gas-phase reaction InMe2(NHtBu) → InMe2 + NHtBu; a collision-limit estimate on PBE0-D3(BJ) (remark: not checked against measurements); log10 k<sub>∞</sub> (s⁻¹), upper bound, 200 °C: -10.9; log10 k<sub>∞</sub> (s⁻¹), upper bound, 300 °C: -5.5; log10 k<sub>∞</sub> (s⁻¹), upper bound, 400 °C: -1.7
gas-phase reaction InH2(OSiMe3) → InH2 + OSiMe3; a collision-limit estimate on CCSD(T)//PBE0-D3(BJ) (remark: not checked against measurements); log10 k<sub>∞</sub> (s⁻¹), upper bound, 200 °C: -27.3; log10 k<sub>∞</sub> (s⁻¹), upper bound, 300 °C: -19.3; log10 k<sub>∞</sub> (s⁻¹), upper bound, 400 °C: -13.7
gas-phase reaction Mo(EtCp)2H2 → Mo(EtCp)H2 + EtCp; a collision-limit estimate on PBE0-D3(BJ) (remark: not checked against measurements; a ground state's spin is unsure); log10 k<sub>∞</sub> (s⁻¹), upper bound, 200 °C: -28.6; log10 k<sub>∞</sub> (s⁻¹), upper bound, 300 °C: -19.5; log10 k<sub>∞</sub> (s⁻¹), upper bound, 400 °C: -13.0
gas-phase reaction TeHI → TeH + I; a collision-limit estimate on r2SCAN-D4//PBE0-D3(BJ) (remark: not checked against measurements; spin-orbit coupling is treated only roughly); log10 k<sub>∞</sub> (s⁻¹), upper bound, 200 °C: -2.2; log10 k<sub>∞</sub> (s⁻¹), upper bound, 300 °C: 0.8; log10 k<sub>∞</sub> (s⁻¹), upper bound, 400 °C: 2.9
gas-phase reaction W(CO)4 → W(CO)3 + CO; a collision-limit estimate on r2SCAN-D4//PBE0-D3(BJ) (remark: not checked against measurements); log10 k<sub>∞</sub> (s⁻¹), upper bound, 200 °C: -4.9; log10 k<sub>∞</sub> (s⁻¹), upper bound, 300 °C: -1.0; log10 k<sub>∞</sub> (s⁻¹), upper bound, 400 °C: 1.8
gas-phase reaction IrCp(C2H4)2 → Ir(C2H4)2 + Cp; a collision-limit estimate on ωB97M-V//PBE0-D3(BJ) (remark: not checked against measurements); log10 k<sub>∞</sub> (s⁻¹), upper bound, 200 °C: -18.5; log10 k<sub>∞</sub> (s⁻¹), upper bound, 300 °C: -11.8; log10 k<sub>∞</sub> (s⁻¹), upper bound, 400 °C: -7.0
gas-phase reaction SiCl(OH)3 → Si(OH)3 + Cl; a collision-limit estimate on CCSD(T)//PBE0-D3(BJ) (remark: not checked against measurements); log10 k<sub>∞</sub> (s⁻¹), upper bound, 200 °C: -37.0; log10 k<sub>∞</sub> (s⁻¹), upper bound, 300 °C: -27.6; log10 k<sub>∞</sub> (s⁻¹), upper bound, 400 °C: -20.9
gas-phase reaction RuO4 → RuO3 + O; a collision-limit estimate on ωB97M-V//PBE0-D3(BJ) (remark: not checked against measurements; unsure, as CCSD(T) disagrees); log10 k<sub>∞</sub> (s⁻¹), upper bound, 200 °C: -17.2; log10 k<sub>∞</sub> (s⁻¹), upper bound, 300 °C: -11.0; log10 k<sub>∞</sub> (s⁻¹), upper bound, 400 °C: -6.7
gas-phase reaction VF4 → VF3 + F; a collision-limit estimate on ωB97M-V//PBE0-D3(BJ) (remark: not checked against measurements; unsure, as CCSD(T) disagrees); log10 k<sub>∞</sub> (s⁻¹), upper bound, 200 °C: -31.1; log10 k<sub>∞</sub> (s⁻¹), upper bound, 300 °C: -22.7; log10 k<sub>∞</sub> (s⁻¹), upper bound, 400 °C: -16.7
gas-phase reaction SnHBr3 → SnBr3 + H; a collision-limit estimate on PBE0-D3(BJ) (remark: not checked against measurements); log10 k<sub>∞</sub> (s⁻¹), upper bound, 200 °C: -12.4; log10 k<sub>∞</sub> (s⁻¹), upper bound, 300 °C: -7.4; log10 k<sub>∞</sub> (s⁻¹), upper bound, 400 °C: -3.8
gas-phase reaction In(iPr)Cl2 → InCl2 + iPr; a collision-limit estimate on ωB97M-V//PBE0-D3(BJ) (remark: not checked against measurements); log10 k<sub>∞</sub> (s⁻¹), upper bound, 200 °C: -5.8; log10 k<sub>∞</sub> (s⁻¹), upper bound, 300 °C: -1.4; log10 k<sub>∞</sub> (s⁻¹), upper bound, 400 °C: 1.7
gas-phase reaction Ru(C6H6)(cod) → Ru(C6H6) + cod, cod: 1,5-cyclooctadiene; a collision-limit estimate on PBE0-D3(BJ) (remark: not checked against measurements); log10 k<sub>∞</sub> (s⁻¹), upper bound, 200 °C: -17.9; log10 k<sub>∞</sub> (s⁻¹), upper bound, 300 °C: -11.2; log10 k<sub>∞</sub> (s⁻¹), upper bound, 400 °C: -6.5